Computed values

Crystal, Symmetry, Case, Method, Remark, Net magnetic moment [μB per atom], observed
orthorhombic BiEu2Sb2, Immm, -, N12, -, 2.74, -
orthorhombic PtCoMnHf, Pmmm, -, WC, -, 0.94, -
PbMn2Cl6, P-31m, -, TASK, -, 1.11, -
tetragonal CoIr2Sc, P4/mmm, -, DFT-LDA, -, 0.10, -
tetragonal AlFe3, I4/mmm, moments aligned ferromagnetically, OFR2, -, 1.50, AlFe3 (Fm-3m): saturation moment per atom = 1.3 μB
HfPdFeGa, I-4m2, -, AM05, -, 0.00, -
trigonal TiV2S4Se2, P3m1, cell parameters taken from V2CrS4Se2, rev-vdW-DF2, -, 0.17, -
cubic ZnFe4Ti, F-43m, (110)-plane biaxial strain: -0.8%, r2SCAN meta-GGA, doubtful, 1.06, -
tetragonal Mn8CrVZr6, I4/mmm, -, DFT (PBEsol), doubtful, 0.17, -
H4FeO2Br2, C2/m, spins parallel, DFT (PBEsol), -, 0.44, -
BaCo2Ge, P63/mmc, at 1.5 GPa, DFT (PBEsol), doubtful, 0.36, -
tetragonal MnRb2CsO4, I-42m, at 1.5 GPa, LAK, -, 0.25, -